First-principles data

At the transition-state theory on rev-vdW-DF2//r2SCAN+rVV10 level, the reaction Hf(NMe2)4 → Hf(NMe2)3* + NMe2* (Hf(NMe2)4 = tetrakis(dimethylamido)hafnium) at a full inhibitor layer of diethyl sulfide (bound by Et2S → C2H5S* + C2H5*; 2.7 per nm²), less one molecule per cell, on clean (110) surface of tungsten (1.48 nm² periodic slab, gas held at 10 Pa) (remark: not checked against measurements; from a constrained structure, not a true saddle; the inhibitors move aside, over an unknown barrier; the top may be a constrained point on the way into the layer; with estimated vibrations) shows a log k (base 10, k in s⁻¹) for the surface reaction from the adsorbed state at 250 °C of 0.5.

According to transition-state theory on HSE06-D3(BJ)//r2SCAN+rVV10, the reaction O-H* + RuO4 → O* and (RuO4·H)* on native oxide of tungsten, modeled as amorphous WO3 with 4.1 OH per nm² (1.46 nm² periodic slab, gas held at 10 Pa) (remark: r2SCAN+rVV10 missed its lab check on sticking probabilities; one patch of a glass that a learned potential made; with estimated vibrations) has a log k (base 10, k in s⁻¹) for the surface reaction from the adsorbed state at 250 °C of -0.2.

At the transition-state theory on optB88-vdW//r2SCAN+rVV10 level, the reaction Hf(OiPr)4 → Hf(OiPr)3* + OiPr* (with further changes of bonds; Hf(OiPr)4 = tetraisopropoxohafnium) on Cu2O(100) with bridging OH at an areal density of 5.6/nm², standing in for copper's native oxide (1.43 nm² periodic slab, gas held at 10 Pa) (remark: r2SCAN+rVV10 missed its lab check on sticking probabilities; a lower path may exist; crowded by its periodic images; includes a rearrangement of the surface; with estimated vibrations) shows a log k (base 10, k in s⁻¹) for the surface reaction from the adsorbed state at 250 °C of 6.4.

At the transition-state theory on HSE06-D3(BJ)//r2SCAN+rVV10 level, the reaction O-[C5H13O2Si]* + MoO2Cl2 → O-MoOCl2(O[C5H13O2Si])* at a full inhibitor layer of trimethoxy(propyl)silane (bound by Si(nPr)(OMe)3 + H* → SiC5H13O2* + CH4O; 2.8 per nm²), less one molecule per cell, on amorphous SiO2 surface with an OH density of 4.1 nm⁻² (1.45 nm² periodic slab, gas held at 10 Pa) (remark: not checked against measurements; from a constrained structure, not a true saddle; one patch of a glass that a learned potential made; the slab has a lower form; the true top may be higher; with estimated vibrations) shows a log k (base 10, k in s⁻¹) for the surface reaction from the adsorbed state at 400 °C of 2.0.

At the transition-state theory on ωB97M-V//r2SCAN+rVV10 level, the reaction [C5H7O2]* + Hf(MeCp)2Me(OMe) → Me* + [C5H7O2]Hf(MeCp)2(OMe)* (Hf(MeCp)2Me(OMe) = methoxo(methyl)bis(methylcyclopentadienyl)hafnium) at a full inhibitor layer of acetylacetone (enol) (bound by Hacac + OH* → C5H7O2* + H2O; 3.3 per nm²), less one molecule per cell, on amorphous HfO2 surface with an OH density of 6.7 nm⁻² (1.19 nm² periodic slab, gas held at 10 Pa) (remark: not checked against measurements; one patch of a glass that a learned potential made; with estimated vibrations) shows a log k (base 10, k in s⁻¹) for the surface reaction from the adsorbed state at 250 °C of -13.2.

According to transition-state theory on ωB97M-V//r2SCAN+rVV10, the reaction N-H* + Hf(MeCp)2Me(OMe) → N-Hf(MeCp)2Me* + MeOH (Hf(MeCp)2Me(OMe) = methoxo(methyl)bis(methylcyclopentadienyl)hafnium) at a full inhibitor layer of acetylacetone (enol) (bound by Hacac + NH2* → C5H7O2* + NH3; 3.4 per nm²) on amorphous Si3N4 with 4.3 NH2 and 4.3 NH per nm² (1.16 nm² cell, gas at 10 Pa) (remark: not checked against measurements; from a constrained structure, not a true saddle; its edge-sharing tetrahedra may be unusually reactive; one patch of a glass that a learned potential made; the slab has a lower form; with estimated vibrations) has a log k (base 10, k in s⁻¹) for the surface reaction from the adsorbed state at 250 °C of -71.9.

At the transition-state theory on rev-vdW-DF2//r2SCAN+rVV10 level, the reaction OctSH → C8H17S* + H* (by S-H scission; OctSH = 1-octanethiol) on amorphous Al2O3 surface with an OH density of 7.2 nm⁻² (2.22 nm² periodic slab, gas held at 10 Pa) (remark: this method missed its lab check on sticking probabilities; one patch of a glass that a learned potential made; the slab has a lower form; with estimated vibrations) shows a log k (base 10, k in s⁻¹) for the surface reaction from the adsorbed state at 250 °C of 6.7.

According to transition-state theory on ωB97M-V//r2SCAN+rVV10, the reaction Si-H* + SiH3Cl → Si-SiH3* + HCl on Si(110):H with one Si–H bond per top-layer atom (1.25 nm² periodic slab, gas held at 10 Pa) (remark: r2SCAN+rVV10 missed its lab check on sticking probabilities; with estimated vibrations) has a log k (base 10, k in s⁻¹) for the surface reaction from the adsorbed state at 250 °C of -12.8.

At the transition-state theory on rev-vdW-DF2//r2SCAN+rVV10 level, the reaction O-[C3H9Si]* + MoO2Cl2 → O-MoO2Cl* + [C3H9Si]Cl at a full inhibitor layer of (dimethylamino)trimethylsilane (bound by SiMe3(NMe2) + H* → SiC3H9* + C2H7N; 3.0 per nm²), less one molecule per cell, on hydroxylated monoclinic ZrO2(-111), with 4.5 bridging OH per nm² (1.33 nm² cell, gas at 10 Pa) (remark: not checked against measurements; with estimated vibrations) shows a log k (base 10, k in s⁻¹) for the surface reaction from the adsorbed state at 400 °C of 2.5.

According to transition-state theory on optB88-vdW//r2SCAN+rVV10, the reaction O-H* + RuO4 → O* and (RuO4·H)* on native-oxide model for ruthenium consisting of a disordered RuO2 layer on Ru(0001) with 3.8 OH per square nanometre (1.57 nm² periodic slab, gas held at 10 Pa) (remark: r2SCAN+rVV10 missed its lab check on sticking probabilities; a structure isn't fully relaxed; includes a rearrangement of the surface; its electronic state is in doubt; one patch of a glass that a learned potential made; other bonds change too; with estimated vibrations) has a log k (base 10, k in s⁻¹) for the surface reaction from the adsorbed state at 250 °C of 5.4.

At the transition-state theory on optB88-vdW//r2SCAN+rVV10 level, the reaction MoO2Cl2 → MoO2Cl* + Cl* at a full inhibitor layer of butanethiol (bound by BuSH + OH* → C4H9S* + H2O; 5.2 per nm²) on amorphous InGaZnO4 with 6.9 OH per nm² (1.16 nm² cell, gas at 10 Pa) (remark: not checked against measurements; an unconfirmed saddle; one patch of a glass that a learned potential made; the slab has a lower form; with estimated vibrations) shows a log k (base 10, k in s⁻¹) for the surface reaction from the adsorbed state at 400 °C of 6.6.

According to transition-state theory on optB88-vdW//r2SCAN+rVV10, the reaction [C4H9S]* + Zr(NMe2)4 → NMe2* + [C4H9S]Zr(NMe2)3 (Zr(NMe2)4 = tetrakis(dimethylamido)zirconium) at a full inhibitor layer of butanethiol (bound by BuSH → C4H9S* + ½ H2; 5.6 per nm²) on TiN(100) (clean surface) (1.78 nm² periodic slab, gas held at 10 Pa) (remark: not checked against measurements; from a constrained structure, not a true saddle; the reference layer relaxed to a lower form; with estimated vibrations) has a log k (base 10, k in s⁻¹) for the surface reaction from the adsorbed state at 250 °C of -54.8.

At the transition-state theory on optB88-vdW//r2SCAN+rVV10 level, the reaction O-[C5H13O2Si]* + HfCl4 → O-HfCl3* + [C5H13O2Si]Cl* at a full inhibitor layer of trimethoxy(propyl)silane (bound by Si(nPr)(OMe)3 + H* → SiC5H13O2* + CH4O; 2.0 per nm²) on amorphous TiO2 surface with an OH density of 4.1 nm⁻² (1.46 nm² periodic slab, gas held at 10 Pa) (remark: not checked against measurements; from a constrained structure, not a true saddle; one patch of a glass that a learned potential made; the top may be a constrained point on the way into the layer; with estimated vibrations) shows a log k (base 10, k in s⁻¹) for the surface reaction from the adsorbed state at 250 °C of 5.8.

According to transition-state theory on rev-vdW-DF2//r2SCAN+rVV10, the reaction MoO2Cl2 → MoO2Cl* + Cl* at a full inhibitor layer of bis(dimethylamino)dimethylsilane (bound by SiMe2(NMe2)2 → SiC6H17N2* + ½ H2; 1.9 per nm²) on bare Ru(0001) (1.57 nm² cell, gas at 10 Pa) (remark: not checked against measurements; from a constrained structure, not a true saddle; the adsorbed precursor is ionized, so this holds only at about one per cell; the inhibitors move aside, over an unknown barrier; the top may be a constrained point on the way into the layer; with estimated vibrations) has a log k (base 10, k in s⁻¹) for the surface reaction from the adsorbed state at 400 °C of 9.2.

According to transition-state theory on optB88-vdW//r2SCAN+rVV10, the reaction Ru(EtCp)2 → Ru(EtCp)* + EtCp* (Ru(EtCp)2 = bis(ethylcyclopentadienyl)ruthenium) at a full inhibitor layer of acetic acid (bound by AcOH → C2H3O2* + ½ H2; 6.8 per nm²) on clean (0001) surface of cobalt (1.47 nm² periodic slab, gas held at 10 Pa) (remark: not checked against measurements; a structure isn't fully relaxed; a surface atom is drawn up, over an unknown barrier; from a constrained structure, not a true saddle; with estimated vibrations) has a log k (base 10, k in s⁻¹) for the surface reaction from the adsorbed state at 250 °C of -34.9.

At the transition-state theory on rev-vdW-DF2//r2SCAN+rVV10 level, the reaction Ta(NtBu)(NMe2)3 → Ta(NtBu)(NMe2)2* + NMe2* (Ta(NtBu)(NMe2)3 = (tert-butylimido)tris(dimethylamido)tantalum) on clean (110) surface of molybdenum (1.12 nm² periodic slab, gas held at 10 Pa) (remark: this method missed its lab check on sticking probabilities) shows a log k (base 10, k in s⁻¹) for the surface reaction from the adsorbed state at 250 °C of 11.2.